DFT results

Crystal & Space group & System & Method & Result \\
\hline
ordered MgAl₀.₅In₀.₅PO₅ & P2₁ & - & r²SCAN & CBM effective mass 0.56 m_e \\
Hf₄Al₃ & Cmmm & gallium incorporated on the aluminum sublattice, 1 in 12 & GGA-PBEsol & unit-cell edge length a 5.306 angstrom; b lattice parameter 9.184 angstrom; lattice parameter c 5.341 angstrom; average bond length at the dopant site (12 nearest neighbors) 2.905 angstrom; per-atom volume change ΔV/V0 -0.370 % \\
chromium triiodide & - & free-standing 2D crystal & vdW-DF2 & maximum local spin moment 2.956 Bohr magnetons \\
wurtzite zinc sulfide & - & arsenic incorporated on the sulfur sublattice, 1 in 18 & GGA-PBE & unit-cell edge length a 3.847 angstrom; lattice parameter c 6.354 angstrom; average bond length at the dopant site (4 nearest neighbors) 2.416 angstrom; per-atom volume change ΔV/V0 0.839 % \\
BiSbSn₂O₇ & Imma & - & SevenNet-0 (machine-learned potential) & cell volume per atom 14 Å³ per atom \\
W₃Mo₄ & R3m & tantalum incorporated on the tungsten sublattice (next to 4 Mo and 4 W), 1 in 12 & GGA-PBE & density of states within about 0.4 eV of the Fermi energy 0.534 states/eV per atom \\
AlB2-type MnB2 & P6/mmm & Cl substituting for B, 1 in 16 & LDA & density of states within about 0.4 eV of the Fermi energy 0.470 states/eV per atom; spin polarization near EF -4.97 %; maximum local spin moment 2.472 Bohr magnetons \\
ordered Hg₀.₅Zn₀.₅Te(112̄0) surface & R3m & 11.3 Å film & GGA-PBE & electron affinity (EA) 4.3 eV \\